r2SCAN run on Au3Pd4Cr2 (C2/m, No. 12) finished: Cr 3d electron count per atom (filled states) = 4.9, band center ε_3d − E_F of occupied Cr states = -1.60 eV, Pd 4d electron count per atom (filled states) = 9.4, band center ε_4d − E_F of occupied Pd states = -2.52 eV, Au 5d electron count per atom (filled states) = 9.7, band center ε_5d − E_F of occupied Au states = -4.47 eV